Q: What does hybrid DFT (HSE06) give for Ce2LaNa3Se6 [C2/m]?
A: The calculated bandgap energy is 2.88 eV.